Calculated properties

crystal & space group & method & result \\
\hline
MgMo3S4 & P-1 & r2SCAN shifted to the HSE06 gap & refractive index for 589 nm light polarised at an angle of 41° to the b-axis 4.13; refractive index (589 nm, 40° from c) 4.32; 589 nm refractive index along an indicatrix axis inclined at 47° to a 4.74 \\
Ba2MnUO6 & Fm-3m & r2SCAN+U shifted to the HSE06 gap & α at 589 nm (direct transitions only) 0.00 per μm; maximum theoretical PV efficiency for a 0.5-micrometer-thick absorber (direct absorption only) 1.9 % \\